amorphous SiO2 with 4.1 OH per nm², bis(cyclopentadienyl)dihydridomolybdenum adsorbed on a full inhibitor layer of (dimethylamino)trimethylsilane (bound by SiMe3(NMe2) + H* → SiC3H9* + C2H7N; 2.8 per nm²), 1.45 nm² cell; HSE06-D3(BJ)//r²SCAN+rVV10 (remark: not checked against measurements; one patch of a glass that a learned potential made; the slab has a lower form); adsorption energy for molecular (undissociated) adsorption, negative if favorable: -0.64 eV
clean Ru(0001), dicobalt hexacarbonyl tert-butylacetylene adsorbed, cell footprint 1.01 nm²; rev-vdW-DF2//r²SCAN+rVV10 (remark: this method missed its lab check on desorption; the adsorbed molecule has a nearly broken bond); adsorption energy for molecular (undissociated) adsorption, negative if favorable: -6.34 eV
bare W(110), Mo(CO)6 adsorbed on a full inhibitor layer of octylphosphonic acid (bound by OctPO3H2 → PC8H18O3* + ½ H2; 5.4 per nm²), 1.48 nm² cell; rev-vdW-DF2//r²SCAN+rVV10 (remark: not checked against measurements); adsorption energy for molecular (undissociated) adsorption, negative if favorable: -0.47 eV
a-Si$_{3}$N$_{4}$ surface bearing 4.3 NH$_{2}$ groups and 4.3 NH groups per nm², MoOF4 adsorbed on a full inhibitor layer of acetylacetone (enol) (bound by Hacac + NH2* → C5H7O2* + NH3; 3.4 per nm²), less one molecule per cell,, cell footprint 1.16 nm²; optB88-vdW//r²SCAN+rVV10 (remark: not checked against measurements; one patch of a glass that a learned potential made; the slab has a lower form); adsorption energy for molecular (undissociated) adsorption, negative if favorable: -1.27 eV
amorphous Al$_{2}$O$_{3}$ with 7.2 OH/nm², butylphosphonic acid adsorbed, cell footprint 1.11 nm²; ωB97M-V//r²SCAN+rVV10 (remark: not checked against measurements; one patch of a glass that a learned potential made; the slab has a lower form); adsorption energy for molecular (undissociated) adsorption, negative if favorable: -2.54 eV
amorphous HfO$_{2}$ with 6.7 OH/nm², MoO2Cl2 adsorbed on a full inhibitor layer of acetylacetone (enol) (bound by Hacac + OH* → C5H7O2* + H2O; 3.3 per nm²), cell footprint 1.19 nm²; optB88-vdW//r²SCAN+rVV10 (remark: not checked against measurements; one patch of a glass that a learned potential made); adsorption energy for molecular (undissociated) adsorption, negative if favorable: -0.77 eV
clean Cu(111), H2 adsorbed on a full inhibitor layer of ethanol (bound by EtOH → C2H5O* + ½ H2; 4.7 per nm²), cell footprint 1.48 nm²; optB88-vdW//r²SCAN+rVV10 (remark: r2SCAN+rVV10 missed its lab check on layers' densities and losses); adsorption energy for molecular (undissociated) adsorption, negative if favorable: -0.05 eV
TiN(100) (clean surface), tetrakis(dimethylamido)molybdenum adsorbed on a full inhibitor layer of bis(dimethylamino)dimethylsilane (bound by SiMe2(NMe2)2 → SiC4H12N* + C2H6N*; 1.1 per nm²), cell footprint 1.78 nm²; r²SCAN+rVV10 (remark: not checked against measurements; its electronic state is in doubt); adsorption energy for molecular (undissociated) adsorption, negative if favorable: -0.77 eV
amorphous TiO$_{2}$ with 4.1 OH/nm², H2 adsorbed on a full inhibitor layer of bis(dimethylamino)dimethylsilane (bound by SiMe2(NMe2)2 + H* → SiC4H12N* + C2H7N; 2.0 per nm²), cell footprint 1.46 nm²; HSE06-D3(BJ)//r²SCAN+rVV10 (remark: r2SCAN+rVV10 missed its lab check on layers' densities and losses; one patch of a glass that a learned potential made); adsorption energy for molecular (undissociated) adsorption, negative if favorable: -0.09 eV
hydroxylated m-ZrO$_{2}$(-111) surface (4.5 bridging OH/nm²), tetrakis(dimethylamido)zirconium adsorbed on a full inhibitor layer of acetic acid (bound by AcOH + OH* → C2H3O2* + H2O; 4.5 per nm²), less one molecule per cell,, cell footprint 1.33 nm²; HSE06-D3(BJ)//r²SCAN+rVV10 (remark: not checked against measurements); adsorption energy for molecular (undissociated) adsorption, negative if favorable: -1.13 eV